First-principles data

Within HISS, Ag3O4Sb (space group P-43n) is found to have a Poisson's ratio (Voigt–Reuss–Hill average) of 0.415, a polycrystalline longitudinal sound velocity of 3.687 km s⁻¹, a S-wave velocity of the polycrystalline material of 1.402 km s⁻¹ and a Θ_D (elastic) of 189.4 K.
La3AlC (space group Pm-3m) was studied in GGA-PBEsol, where its Poisson's ratio (Voigt–Reuss–Hill average) equals 0.253, its polycrystalline longitudinal sound velocity equals 4.369 km s⁻¹, its S-wave velocity of the polycrystalline material equals 2.514 km s⁻¹ and its Θ_D (elastic) equals 276.9 K.
GeAs2 (space group Pa-3) was studied in r2SCAN meta-GGA, where its Poisson's ratio (Voigt–Reuss–Hill average) equals 0.268, its polycrystalline longitudinal sound velocity equals 4.446 km s⁻¹, its S-wave velocity of the polycrystalline material equals 2.504 km s⁻¹ and its Θ_D (elastic) equals 301.9 K.
Within GGA-PBEsol, NbCoSn (space group F-43m) is found to have a Poisson's ratio (Voigt–Reuss–Hill average) of 0.291, a polycrystalline longitudinal sound velocity of 5.697 km s⁻¹, a S-wave velocity of the polycrystalline material of 3.094 km s⁻¹ and a Θ_D (elastic) of 399.4 K.
Within PET-OMAD-S (machine-learned potential), A15 V3Pd (space group Pm-3n) is found to have a Poisson's ratio (Voigt–Reuss–Hill average) of 0.312, a polycrystalline longitudinal sound velocity of 6.370 km s⁻¹, a S-wave velocity of the polycrystalline material of 3.330 km s⁻¹ and a Θ_D (elastic) of 467.2 K.
Ca3O5Si (space group P-43m) was studied in BEEF-vdW, where its Poisson's ratio (Voigt–Reuss–Hill average) equals 0.322, its polycrystalline longitudinal sound velocity equals 7.041 km s⁻¹, its S-wave velocity of the polycrystalline material equals 3.611 km s⁻¹ and its Θ_D (elastic) equals 497.9 K.
Within GGA-PBEsol, AgNiV6 (space group Pm-3) is found to have a Poisson's ratio (Voigt–Reuss–Hill average) of 0.317, a polycrystalline longitudinal sound velocity of 6.462 km s⁻¹, a S-wave velocity of the polycrystalline material of 3.347 km s⁻¹ and a Θ_D (elastic) of 473.5 K.
Within GGA-PBEsol, RuTaW2 (space group Pm) is found to have a Poisson's ratio (Voigt–Reuss–Hill average) of 0.315, a polycrystalline longitudinal sound velocity of 5.115 km s⁻¹, a S-wave velocity of the polycrystalline material of 2.659 km s⁻¹ and a Θ_D (elastic) of 354.7 K.
Within r2SCAN meta-GGA, cubic perovskite BaNbO3 is found to have a Poisson's ratio (Voigt–Reuss–Hill average) of 0.276, a polycrystalline longitudinal sound velocity of 6.856 km s⁻¹, a S-wave velocity of the polycrystalline material of 3.811 km s⁻¹ and a Θ_D (elastic) of 527.1 K.
NbTiV4 (space group F-43m) was studied in GGA-PBEsol, where its Poisson's ratio (Voigt–Reuss–Hill average) equals 0.446, its polycrystalline longitudinal sound velocity equals 5.599 km s⁻¹, its S-wave velocity of the polycrystalline material equals 1.749 km s⁻¹ and its Θ_D (elastic) equals 243.2 K.
RuZn3 (space group Pmmm) was studied in GGA-PBEsol, where its Poisson's ratio (Voigt–Reuss–Hill average) equals 0.410, its polycrystalline longitudinal sound velocity equals 4.464 km s⁻¹, its S-wave velocity of the polycrystalline material equals 1.742 km s⁻¹ and its Θ_D (elastic) equals 246.8 K.
Within HSE12, CoIrMgZr (space group F-43m) is found to have a Poisson's ratio (Voigt–Reuss–Hill average) of 0.241, a polycrystalline longitudinal sound velocity of 5.672 km s⁻¹, a S-wave velocity of the polycrystalline material of 3.312 km s⁻¹ and a Θ_D (elastic) of 440.6 K.
Within GGA-PBEsol, As2Pt (space group Pa-3) is found to have a Poisson's ratio (Voigt–Reuss–Hill average) of 0.255, a polycrystalline longitudinal sound velocity of 5.098 km s⁻¹, a S-wave velocity of the polycrystalline material of 2.924 km s⁻¹ and a Θ_D (elastic) of 370.0 K. In experiments on it, the Debye temperature is 325 K (approximate).
Within GGA-PBEsol, sphalerite-type CdTe (pressure: 3 GPa) is found to have a Poisson's ratio (Voigt–Reuss–Hill average) of 0.394, a polycrystalline longitudinal sound velocity of 3.418 km s⁻¹, a S-wave velocity of the polycrystalline material of 1.430 km s⁻¹ and a Θ_D (elastic) of 151.5 K. Measurements on CdTe (F-43m) at ambient pressure find a Poisson's ratio of 0.4. Measurements on CdTe (cubic, F-43m) at ambient pressure find a Debye temperature of 160 K. Measurements on CdTe (zincblende, F-43m) at ambient pressure find a longitudinal speed of sound of 3.4 km/s (300 K) and a transverse speed of sound of 1.7 km/s (300 K).
Within GGA-PBEsol, AgSnY2 (space group Amm2) is found to have a Poisson's ratio (Voigt–Reuss–Hill average) of 0.291, a polycrystalline longitudinal sound velocity of 4.190 km s⁻¹, a S-wave velocity of the polycrystalline material of 2.276 km s⁻¹ and a Θ_D (elastic) of 256.7 K.
Na2ScMnSe4 (space group P2/m) was studied in GGA-PBEsol, where its Poisson's ratio (Voigt–Reuss–Hill average) equals 0.275, its polycrystalline longitudinal sound velocity equals 4.250 km s⁻¹, its S-wave velocity of the polycrystalline material equals 2.368 km s⁻¹ and its Θ_D (elastic) equals 282.1 K.